Al8La3Ca (P3m1, no. 156) by r2SCAN meta-GGA => electrons per atom (filled shells, La 5d) 2.4, band centre from the Fermi level (filled shells, La 5d) -2.00 eV, electrons per atom (filled shells, La 4f) 0.2, band centre from the Fermi level (filled shells, La 4f) -1.29 eV, electrons per atom (filled shells, Al 3p) 2.1, band centre from the Fermi level (filled shells, Al 3p) -2.74 eV
NaCl-type ThN by r2SCAN meta-GGA => electrons per atom (filled shells, Th 6d) 2.0, band centre from the Fermi level (filled shells, Th 6d) -2.92 eV, electrons per atom (filled shells, Th 5f) 0.6, band centre from the Fermi level (filled shells, Th 5f) -2.35 eV, electrons per atom (filled shells, N 2p) 3.9, band centre from the Fermi level (filled shells, N 2p) -3.60 eV
La4GeSi (C2/c) by r2SCAN meta-GGA => electrons per atom (filled shells, Ge 4p) 2.8, band centre from the Fermi level (filled shells, Ge 4p) -1.94 eV, electrons per atom (filled shells, Si 3p) 2.9, band centre from the Fermi level (filled shells, Si 3p) -1.79 eV
VCoRhZn (P4mm) by r2SCAN meta-GGA => electrons per atom (filled shells, Zn 3d) 10, band centre from the Fermi level (filled shells, Zn 3d) -7.31 eV
Fe2BaOS2 (Pmmn, no. 59) by r2SCAN meta-GGA => electrons per atom (filled shells, S 3p) 5.0, band centre from the valence band top (filled shells, S 3p) -4.13 eV
AgTl3Cs4Br8 (R-3m, no. 166) by r2SCAN+rVV10 => electrons per atom (filled shells, Cs 5p) 6.0, band centre from the valence band top (filled shells, Cs 5p) -7.30 eV, electrons per atom (filled shells, Tl 6s) 2.0, band centre from the valence band top (filled shells, Tl 6s) -3.37 eV, electrons per atom (filled shells, Tl 6p) 0.8, electrons per atom (filled shells, Ag 4d) 10
In4MnLa (Pmma, no. 51) by r2SCAN meta-GGA => electrons per atom (filled shells, La 5d) 2.2, band centre from the Fermi level (filled shells, La 5d) -2.09 eV, electrons per atom (filled shells, La 4f) 0.2, band centre from the Fermi level (filled shells, La 4f) -1.20 eV, electrons per atom (filled shells, Mn 3d) 5.7, band centre from the Fermi level (filled shells, Mn 3d) -2.88 eV
Ga4Ag3Mg4 (C2/m, no. 12) by r2SCAN meta-GGA => electrons per atom (filled shells, Ag 4d) 9.8, band centre from the Fermi level (filled shells, Ag 4d) -5.63 eV, electrons per atom (filled shells, Ga 4s) 1.4, band centre from the Fermi level (filled shells, Ga 4s) -6.55 eV, electrons per atom (filled shells, Ga 4p) 2.9, band centre from the Fermi level (filled shells, Ga 4p) -3.33 eV
La3CSe2 (C2/c, no. 15) by r2SCAN+rVV10 => electrons per atom (filled shells, La 5d) 1.9, electrons per atom (filled shells, La 4f) 0.2, band centre from the Fermi level (filled shells, La 4f) -2.35 eV, electrons per atom (filled shells, C 2p) 3.1, band centre from the Fermi level (filled shells, C 2p) -1.62 eV, electrons per atom (filled shells, Se 4p) 4.5
La2CoPd (Amm2) by r2SCAN meta-GGA => electrons per atom (filled shells, La 5d) 2.3, band centre from the Fermi level (filled shells, La 5d) -1.82 eV, electrons per atom (filled shells, La 4f) 0.2, band centre from the Fermi level (filled shells, La 4f) -1.57 eV, electrons per atom (filled shells, Pd 4d) 9.2, band centre from the Fermi level (filled shells, Pd 4d) -3.41 eV
Mg4LaCa3 (P4/mmm, no. 123) by r2SCAN meta-GGA => electrons per atom (filled shells, La 5d) 2.9, band centre from the Fermi level (filled shells, La 5d) -1.07 eV, electrons per atom (filled shells, La 4f) 0.1, band centre from the Fermi level (filled shells, La 4f) -0.57 eV
Pd2HfMg2 (Cmmm, no. 65) by r2SCAN meta-GGA => electrons per atom (filled shells, Hf 5d) 3.0, band centre from the Fermi level (filled shells, Hf 5d) -3.11 eV, electrons per atom (filled shells, Pd 4d) 9.3, band centre from the Fermi level (filled shells, Pd 4d) -3.84 eV
C13SbN2H11Br2 (Cm, no. 8) by r2SCAN+rVV10 => electrons per atom (filled shells, Sb 5s) 1.8, band centre from the valence band top (filled shells, Sb 5s) -6.97 eV, electrons per atom (filled shells, Sb 5p) 2.0, band centre from the valence band top (filled shells, Sb 5p) -2.66 eV, electrons per atom (filled shells, Br 4p) 5.6, band centre from the valence band top (filled shells, Br 4p) -1.13 eV
Al2Mn2Ca4O11 (Fmmm, no. 69) by r2SCAN+U => electrons per atom (filled shells, Mn 3d) 4.8, band centre from the valence band top (filled shells, Mn 3d) -4.97 eV, electrons per atom (filled shells, Al 3p) 0.7, band centre from the valence band top (filled shells, Al 3p) -4.44 eV, electrons per atom (filled shells, O 2p) 5.2, band centre from the valence band top (filled shells, O 2p) -3.27 eV
C5H5AgN2O4 (C2/c, no. 15) by r2SCAN+rVV10 => electrons per atom (filled shells, Ag 4d) 9.9, band centre from the valence band top (filled shells, Ag 4d) -1.76 eV, electrons per atom (filled shells, C 2p) 2.7, band centre from the valence band top (filled shells, C 2p) -5.70 eV, electrons per atom (filled shells, O 2p) 4.6, band centre from the valence band top (filled shells, O 2p) -4.10 eV
GaRh2Ba (R-3m, no. 166) by r2SCAN meta-GGA => electrons per atom (filled shells, Ga 4p) 2.3, band centre from the Fermi level (filled shells, Ga 4p) -2.90 eV
CeReB4 (Pbam) by r2SCAN meta-GGA => electrons per atom (filled shells, B 2p) 2.4, band centre from the Fermi level (filled shells, B 2p) -4.52 eV
Fe4Nd2Ba2O11 (Cmmm, no. 65) by r2SCAN+U => electrons per atom (filled shells, O 2p) 5.2, band centre from the valence band top (filled shells, O 2p) -2.55 eV
VTa2Se2S4 (Cm, no. 8) by r2SCAN+rVV10 => electrons per atom (filled shells, Ta 5d) 3.8, electrons per atom (filled shells, V 3d) 3.8, band centre from the valence band top (filled shells, V 3d) -1.69 eV, electrons per atom (filled shells, Se 4p) 4.3, band centre from the valence band top (filled shells, Se 4p) -2.55 eV, electrons per atom (filled shells, S 3p) 4.4
Mg2GaAl3 (R-3m) by r2SCAN meta-GGA => electrons per atom (filled shells, Ga 4s) 1.2, band centre from the Fermi level (filled shells, Ga 4s) -6.32 eV, electrons per atom (filled shells, Ga 4p) 2.6, band centre from the Fermi level (filled shells, Ga 4p) -3.86 eV, electrons per atom (filled shells, Al 3p) 2.5, band centre from the Fermi level (filled shells, Al 3p) -3.91 eV
orthorhombic PdSe2 by r2SCAN+rVV10 => electrons per atom (filled shells, Pd 4d) 9.0, band centre from the Fermi level (filled shells, Pd 4d) -3.42 eV, electrons per atom (filled shells, Se 4p) 4.2, band centre from the Fermi level (filled shells, Se 4p) -4.38 eV
Zn4Au3MgLa2 (P-4m2, no. 115) by r2SCAN meta-GGA => electrons per atom (filled shells, La 5d) 2.5, band centre from the Fermi level (filled shells, La 5d) -2.28 eV, electrons per atom (filled shells, La 4f) 0.2, band centre from the Fermi level (filled shells, La 4f) -1.78 eV, electrons per atom (filled shells, Au 5d) 9.7, band centre from the Fermi level (filled shells, Au 5d) -5.00 eV
Li3LaCe2S6 (C2/m) by r2SCAN meta-GGA => electrons per atom (filled shells, La 5d) 1.7, electrons per atom (filled shells, La 4f) 0.2, band centre from the valence band top (filled shells, La 4f) -2.70 eV, electrons per atom (filled shells, Ce 5d) 1.7, electrons per atom (filled shells, Ce 4f) 1.2, band centre from the valence band top (filled shells, Ce 4f) -0.36 eV
FeIr2Ge4 (C2/m) by r2SCAN meta-GGA => electrons per atom (filled shells, Fe 3d) 6.7, band centre from the Fermi level (filled shells, Fe 3d) -3.00 eV, electrons per atom (filled shells, Ir 5d) 8.1, band centre from the Fermi level (filled shells, Ir 5d) -3.19 eV, electrons per atom (filled shells, Ge 4s) 1.5, band centre from the Fermi level (filled shells, Ge 4s) -8.77 eV
MnBi4S7 (C2/m, no. 12) by r2SCAN+rVV10 => electrons per atom (filled shells, Bi 6s) 1.9, band centre from the valence band top (filled shells, Bi 6s) -10.48 eV, electrons per atom (filled shells, Bi 6p) 2.2, electrons per atom (filled shells, Mn 3d) 5.3, band centre from the valence band top (filled shells, Mn 3d) -2.95 eV, electrons per atom (filled shells, S 3p) 4.7
Sn2CoBr6 (C2/c, no. 15) by r2SCAN+U+rVV10 => electrons per atom (filled shells, Co 3d) 7.3, band centre from the valence band top (filled shells, Co 3d) -4.10 eV, electrons per atom (filled shells, Sn 5s) 1.9, band centre from the valence band top (filled shells, Sn 5s) -5.16 eV, electrons per atom (filled shells, Sn 5p) 1.5, electrons per atom (filled shells, Br 4p) 5.4
MgRhGe2 (Cmcm) by r2SCAN meta-GGA => electrons per atom (filled shells, Rh 4d) 8.5, band centre from the Fermi level (filled shells, Rh 4d) -3.19 eV, electrons per atom (filled shells, Ge 4s) 1.5, band centre from the Fermi level (filled shells, Ge 4s) -8.93 eV, electrons per atom (filled shells, Ge 4p) 3.0, band centre from the Fermi level (filled shells, Ge 4p) -3.84 eV
SnRu2Sc (Fm-3m, no. 225) by r2SCAN meta-GGA => electrons per atom (filled shells, Sn 5p) 2.7, band centre from the Fermi level (filled shells, Sn 5p) -3.38 eV
CuZn2F6 (Pnnm) by r2SCAN+U => electrons per atom (filled shells, Cu 3d) 9.1, band centre from the valence band top (filled shells, Cu 3d) -2.95 eV, electrons per atom (filled shells, Zn 3d) 10, band centre from the valence band top (filled shells, Zn 3d) -3.38 eV, electrons per atom (filled shells, F 2p) 5.8, band centre from the valence band top (filled shells, F 2p) -3.24 eV
Zr(HPO4)2·H2O (P21/c) by r2SCAN+rVV10 => electrons per atom (filled shells, O 2p) 5.0, band centre from the valence band top (filled shells, O 2p) -2.71 eV
CoSb(PO4)2 (P-1) by r2SCAN+U => electrons per atom (filled shells, Co 3d) 7.2, band centre from the valence band top (filled shells, Co 3d) -2.44 eV, electrons per atom (filled shells, Sb 5s) 1.2, band centre from the valence band top (filled shells, Sb 5s) -7.44 eV, electrons per atom (filled shells, Sb 5p) 1.2, band centre from the valence band top (filled shells, Sb 5p) -6.06 eV
Ba6Te3SeS2 (C2/m) by r2SCAN+rVV10 => electrons per atom (filled shells, Ba 5p) 6.0, band centre from the valence band top (filled shells, Ba 5p) -12.39 eV, electrons per atom (filled shells, Te 5s) 1.8, band centre from the valence band top (filled shells, Te 5s) -9.16 eV, electrons per atom (filled shells, Te 5p) 5.4, band centre from the valence band top (filled shells, Te 5p) -0.85 eV